Simulation summary

Formula & Space group & System & Functional & Electron work function [eV] \\
\hline
CaNbB4 & P6/mmm & (11-20) surface, 9.3 Å film & DFT-HSE06 & 3.6 \\
CuFeSb & P4/nmm & (100) surface plane, 5.8 Å thick film & DFT-PBEsol & 4.5 \\